According to RPBE, Co at the Rh(111)/TiN(111) coincidence interface with Ti-terminated TiN (one solute atom per 1.00 nm², matched at 16:13 surface cells, rotated by 13.9°, TiN strained by -0.4% and -0.4%) (remark: the same calculation in r2SCAN missed its lab check; an idealized interface, with no sites tried inside the TiN; the conductor would break within itself first) has a Rice-Wang embrittlement energy per solute atom, signed negative for embrittlers and positive for cohesion enhancers, solute ending up on the TiN fracture surface of 0.31 eV.
At the RPBE+D4 level, Cl substituting for Cu at the coincidence interface of Al-terminated θ-CuAl2(001) with two sheets of graphene (one solute atom per 1.08 nm², matched at 3:20 surface cells, rotated by 15°, graphene strained by 3.5% and -0.4%) (remark: the same calculation in r2SCAN missed its lab check; an idealized interface, with no sites tried inside the graphene) shows a Rice-Wang embrittlement energy per solute atom, signed negative for embrittlers and positive for cohesion enhancers, solute ending up on the CuAl2 fracture surface of -0.65 eV.
At the PBEsol level, Cl at the Σ3 (111)[1-10] symmetric tilt grain boundary in fcc Rh (one solute atom per 0.75 nm²) (remark: only its sign in r2SCAN was checked against measurements) shows a Rice-Wang strengthening energy per solute atom (positive = strengthening, negative = embrittling), solute in its most stable site on either fracture surface of -4.79 eV.
At the r2SCAN level, carbon segregated at the Cu(111)∥Ru(0001) coincidence interface (one solute atom per 0.72 nm², matched at 13:12 surface cells, rotated by 16.1°, Ru strained by -2.7% and -2.7%) (remark: this method missed its lab check; an idealized interface, with no sites tried inside the Ru; the conductor would break within itself first) shows a solute-induced change in the work of separation per solute atom in the Rice-Wang model, solute on the Ru side after fracture (negative = embrittling) of -0.34 eV and a change in work of separation per area for cleavage that leaves the solute on ruthenium of -0.08 J m-2.
According to PBEsol, Cl substituting for Co at the coincidence interface of Si-terminated CoSi2(111) with bcc Ta(110) (one solute atom per 1.22 nm², matched at 5:8 surface cells, rotated by 24.7°, Ta strained by 0.5% and -1.5%) (remark: the same calculation in r2SCAN missed its lab check; an idealized interface, with no sites tried inside the Ta; the conductor would break within itself first) has a Rice-Wang embrittlement energy per solute atom, signed negative for embrittlers and positive for cohesion enhancers, solute ending up on the CoSi2 fracture surface of -2.61 eV.
At the RPBE level, Cu at the coincidence-lattice interface of Ru(0001) on Ti(0001) (one solute atom per 1.01 nm², matched at 16:13 surface cells, rotated by 13.9°, Ti strained by 2.2% and 2.2%) (remark: the same calculation in r2SCAN missed its lab check; an idealized interface, with no sites tried inside the Ti; the conductor would break within itself first) shows a solute-induced change in the work of separation per solute atom in the Rice-Wang model, solute on the Ti side after fracture (negative = embrittling) of -0.37 eV.
At the RPBE level, Ti at the Σ27 (115)[1-10] symmetric tilt grain boundary in fcc Cu (one solute atom per 1.00 nm²) (remark: only its sign in r2SCAN was checked against measurements) shows a Rice-Wang strengthening energy per solute atom (positive = strengthening, negative = embrittling), solute in its most stable site on either fracture surface of 0.15 eV.
According to RPBE, Cl substituting for Si at the coincidence interface of Si-terminated NiSi2(111) with Ti-terminated TiN(111) (one solute atom per 0.88 nm², matched at 7:12 surface cells, rotated by 10.9°, TiN strained by -2.8% and -2.8%) (remark: the same calculation in r2SCAN missed its lab check; an idealized interface, with no sites tried inside the TiN; the conductor would break within itself first) has a Rice-Wang embrittlement energy per solute atom, signed negative for embrittlers and positive for cohesion enhancers, solute ending up on the NiSi2 fracture surface of -1.52 eV.
According to r2SCAN, H at the Σ7 (321)[-111] STGB of bcc Mo (one solute atom per 0.93 nm²) (remark: only its sign was checked against measurements) has a Rice-Wang ΔW_sep per solute, no solute migration to a better surface site after cleavage (< 0 embrittling) of -0.47 eV and a work of separation with solute minus that without, per area (solute not moved to another surface site after cleavage) of -0.08 J m-2.
According to r2SCAN, sigma-5 (310)[001] symmetric tilt grain boundary in fcc Ir with H impurity (one solute atom per 0.94 nm²) (remark: only its sign was checked against measurements) has a Rice-Wang strengthening energy per solute atom (positive = strengthening, negative = embrittling), solute in its most stable site on either fracture surface of -1.05 eV and a change in work of separation per unit area (solute at its most stable site on either fracture surface) of -0.18 J m-2.
At the RPBE level, tungsten at the coincidence-lattice interface of ruthenium (0001) with the nitrogen-terminated (111) face of TiN (one solute atom per 1.01 nm², matched at 16:13 surface cells, rotated by 13.9°, TiN strained by 0.3% and 0.3%) (remark: the same calculation in r2SCAN missed its lab check; an idealized interface, with no sites tried inside the TiN) shows a Rice-Wang embrittlement energy per solute atom, signed negative for embrittlers and positive for cohesion enhancers, solute ending up on the TiN fracture surface of 0.63 eV.
According to PBEsol, hydrogen interstitial impurity at the Σ3 (112)[1-10] symmetric tilt grain boundary of CsCl-type NiAl (one solute atom per 0.80 nm²) (remark: not checked against measurements) has a Rice-Wang strengthening energy per solute atom (positive = strengthening, negative = embrittling), solute in its most stable site on either fracture surface of -0.88 eV.
According to RPBE, P substitution for Si at the (113) TB of C54 TiSi2 (one solute atom per 0.72 nm², with a the shortest axis and c the longest) (remark: not checked against measurements; the fracture surfaces are metastable) has a Rice-Wang ΔW_sep per solute, no solute migration to a better surface site after cleavage (< 0 embrittling) of -0.45 eV.
According to PBEsol, C11b WSi2 with P substituted on W sites at the (112)[1-10] symmetric tilt grain boundary (one solute atom per 0.82 nm²) (remark: not checked against measurements) has a Rice-Wang ΔW_sep per solute, no solute migration to a better surface site after cleavage (< 0 embrittling) of -2.11 eV.
At the RPBE level, tungsten at the coincidence-lattice interface of iridium (111) with the oxygen-terminated (0001) face of α-quartz SiO2 (one solute atom per 0.83 nm², matched at 13:4 surface cells, rotated by 13.9°, SiO2 strained by -0.4% and -0.4%) (remark: the same calculation in r2SCAN missed its lab check; an idealized interface, with no sites tried inside the SiO2; the partner has distorted; the fracture surfaces are metastable; the bare oxygen-rich face may have a lower form) shows a solute-induced change in the work of separation per solute atom in the Rice-Wang model, solute on the Ir side after fracture (negative = embrittling) of 0.90 eV.
At the r2SCAN level, silver at the coincidence-lattice interface of molybdenum (110) with the titanium-terminated (111) face of TiN (one solute atom per 0.98 nm², matched at 14:13 surface cells, rotated by 0.8°, TiN strained by 0.2% and -2.7%) (remark: this method missed its lab check; an idealized interface, with no sites tried inside the TiN) shows a Rice-Wang embrittlement energy per solute atom, signed negative for embrittlers and positive for cohesion enhancers, solute ending up on the TiN fracture surface of -1.43 eV and a change in work of separation per unit area, solute on the TiN fracture surface of -0.23 J m-2.
According to RPBE, Ta at the coincidence interface of Cu(111) with β-Si3N4(0001) (one solute atom per 0.50 nm², matched at 9:1 surface cells, rotated by 0°, Si3N4 strained by -0.3% and -0.3%) (remark: the same calculation in r2SCAN missed its lab check; an idealized interface, with no sites tried inside the Si3N4; the fracture surfaces are metastable; the conductor would break within itself first) has a solute-induced change in the work of separation per solute atom in the Rice-Wang model, solute on the Cu side after fracture (negative = embrittling) of 0.76 eV.
According to r2SCAN, interstitial Cu at the (10-12) twin boundary in WC-type TaN (one solute atom per 0.69 nm²) (remark: not checked against measurements) has a Rice-Wang strengthening energy per solute atom (positive = strengthening, negative = embrittling), solute in its most stable site on either fracture surface of -2.35 eV, a change in work of separation per unit area (solute at its most stable site on either fracture surface) of -0.55 J m-2 and a free surface segregation energy E_seg (bulk TaN interstitial reference, solute in its lowest-energy site on either fracture surface, exothermic negative) of -7.70 eV.
According to r2SCAN, Ru at the Rh(111)/β-Si3N4(0001) coincidence interface (one solute atom per 1.56 nm², matched at 25:3 surface cells, rotated by 30°, Si3N4 strained by 2% and 2%) (remark: this method missed its lab check; an idealized interface, with no sites tried inside the Si3N4; the host has moments that may be an artifact; includes a transfer of charge that parted faces wouldn't have) has a Rice-Wang embrittlement energy per solute atom, signed negative for embrittlers and positive for cohesion enhancers, solute ending up on the Si3N4 fracture surface of 2.15 eV and a change in work of separation per unit area, solute on the Si3N4 fracture surface of 0.22 J m-2.
At the RPBE level, manganese substituted for rhodium at the coincidence interface of RhAl(110) and oxygen-terminated alpha-quartz SiO2(0001) (one solute atom per 1.25 nm², matched at 10:6 surface cells, rotated by 0°, SiO2 strained by 0.9% and -1.1%) (remark: the same calculation in r2SCAN missed its lab check; an idealized interface, with no sites tried inside the SiO2; the partner has distorted; the conductor would break within itself first; the fracture surfaces are metastable; the bare oxygen-rich face may have a lower form) shows a Rice-Wang embrittlement energy per solute atom, signed negative for embrittlers and positive for cohesion enhancers, solute ending up on the RhAl fracture surface of 0.59 eV.
According to r2SCAN, H at an interstitial site of the Σ5 (310)[001] symmetrical tilt boundary in CsCl-structured IrAl (one solute atom per 0.85 nm²) (remark: not checked against measurements) has a Rice-Wang strengthening energy per solute atom (positive = strengthening, negative = embrittling), solute in its most stable site on either fracture surface of -0.93 eV, a change in work of separation per unit area (solute at its most stable site on either fracture surface) of -0.18 J m-2 and a free surface segregation energy E_seg (bulk IrAl interstitial reference, solute in its lowest-energy site on either fracture surface, exothermic negative) of -2.55 eV.
At the r2SCAN level, C interstitial at the coincidence-site-lattice interface between IrAl(110) and Ta-terminated TaN(0001) with the WC structure (one solute atom per 1.14 nm², matched at 9:16 surface cells, rotated by 5.9°, TaN strained by -0.4% and -4.2%) (remark: this method missed its lab check; an idealized interface, with no sites tried inside the TaN; the host has moments that may be an artifact; the conductor would break within itself first) shows a Rice-Wang embrittlement energy per solute atom, signed negative for embrittlers and positive for cohesion enhancers, solute ending up on the TaN fracture surface of -0.99 eV and a change in work of separation per unit area, solute on the TaN fracture surface of -0.14 J m-2.
At the RPBE+D4 level, Si substituting for Al at the coincidence interface of NiAl(110) with two sheets of graphene (one solute atom per 1.04 nm², matched at 9:20 surface cells, rotated by 30°, graphene strained by 0.8% and -1.2%) (remark: the same calculation in r2SCAN missed its lab check; an idealized interface, with no sites tried inside the graphene) shows a Rice-Wang embrittlement energy per solute atom, signed negative for embrittlers and positive for cohesion enhancers, solute ending up on the NiAl fracture surface of 0.00 eV.
According to RPBE, Mg segregated at the Σ7 (21-30)[0001] symmetric tilt grain boundary in hcp Ru (one solute atom per 0.61 nm²) (remark: only its sign in r2SCAN was checked against measurements; the host has moments that may be an artifact) has a Rice-Wang ΔW_sep per solute, no solute migration to a better surface site after cleavage (< 0 embrittling) of -0.24 eV.